{"formula": "(101) surface of α-cristobalite SiO2 with a single-silanol density of 4.9 nm⁻²", "case": "etch step (*O)3Si(SH) + HF(g) → (*O)3SiF + H2S(g) (HF replacing SH), in-plane cell area of 1.63 nm²", "xc": "r²SCAN+rVV10", "theoretical initial thin-slab band gap including surface states [eV]": 5.68, "theoretical electronic gap of the thin slab model at the TS geometry, counting surface states [eV]": 6.25, "theoretical Eg (thin slab with surface states, after the step, any gaseous product desorbed) [eV]": 6.59}
{"formula": "otherwise H-terminated Si(001)-(2×1)", "case": "reaction SnCl2(g) → SnCl2* (addition to dangling bonds; the Sn atom bridges the two sites) at the two atoms of one dimer (bare Si and bare Si), simulation cell of area 2.36 nm²", "xc": "HSE06-D3(BJ)//r²SCAN+rVV10", "remark": "its k-points omit Γ, so the gap may be too wide", "theoretical band gap of the thin slab before the reaction step (surface states included) [eV]": 1.56, "vacuum-aligned highest occupied eigenvalue of the initial slab [eV]": -5.34, "vacuum-referenced LUMO level of the slab prior to the reaction [eV]": -3.78, "theoretical E_gap (thin slab, incl. surface states, products adsorbed) [eV]": 2.39}
{"formula": "a-Si3N4 (4.3 F nm⁻², 4.3 NH nm⁻²)", "case": "etch step (*N)3SiF + HCl(g) → (*N)2SiClF + *NH (HCl breaking the Si-N back bond), cleavage of the 1.77 Å bond of the Si initially coordinated by F at 1.58 Å and N at 1.73, 1.77 and 1.80 Å, cell area 1.16 nm²", "xc": "HSE06-D3(BJ)//r²SCAN+rVV10", "remark": "its edge-sharing tetrahedra may be unusually reactive; one patch of a glass that a learned potential made; one site of one small amorphous model; the surface is metastable, as it has a lower form", "theoretical electronic gap of the thin slab model with surface-bound products, counting surface states [eV]": 4.93}